Simulation summary

At the r²SCAN level, Co3RhAs4 (Pm) shows a mean distance from Rh to its 10 nearest neighbours of 2.633 Å and a mean distance from Co to its 10 nearest neighbours of 2.580 Å.